Simulation summary

formula & system & method & remark & adsorption energy E_ads (negative = exothermic) [eV] \\
\hline
dicobalt hexacarbonyl tert-butylacetylene adsorbed on amorphous SiO2 with 4.1 OH per nm² & coverage 0.69 per nm², intact & ωB97M-V//r²SCAN+rVV10 & the same calculation in r2SCAN+rVV10 missed its lab check; one small patch, and a learned potential made the glass; the surface is metastable, as it has a lower form & -1.14 \\